Computed values

Q: What does PET-OMat-S (machine-learned potential) give for Ga₃AlP₃As (R3m)?
A: The formation enthalpy is -0.43 eV atom⁻¹.

Task: estimate the DFT-HSE06 result for Th₂ZnMgN₄ (Pmm2).
Answer: formation enthalpy -1.10 eV atom⁻¹

Q: What does DFT-r2SCAN give for Y₂SbO₂ (I4/mmm)?
A: The formation enthalpy is -2.99 eV atom⁻¹.

Task: estimate the SG4 result for Sn₂Cu₃S₂ (R3̄m).
Answer: formation enthalpy -0.13 eV atom⁻¹

Q: What does PBEsol+D3(BJ) give for Ga₂TeSSe (Cc)?
A: The formation enthalpy is -0.48 eV atom⁻¹.

Task: estimate the PET-OMat-S+D3(BJ) (machine-learned potential) result for GaAl₂InTeSe₃ (Cm).
Answer: formation enthalpy -0.50 eV atom⁻¹

Q: What does DFT (LDA) give for SnSi₆C₂Ge₅ (R3m)?
A: The formation enthalpy is 0.29 eV atom⁻¹.

Q: What does DFT-PBEsol give for AgBF4 (Cmcm)?
A: The formation enthalpy is -2.27 eV atom⁻¹.

Task: estimate the vdW-DF2 result for V2MoIr (Fm-3m).
Answer: formation enthalpy -0.33 eV atom⁻¹

Task: estimate the SCAN+rVV10 result for CaBaB₂O₅ (C2).
Answer: formation enthalpy -3.06 eV atom⁻¹

Task: estimate the PET-OMAD-S (machine-learned potential) result for Ti₂ZrY₃N₆ (C2/m).
Answer: formation enthalpy -1.87 eV atom⁻¹

Q: What does GAM give for Ta2NbIr (Ama2)?
A: The formation enthalpy is -0.39 eV atom⁻¹.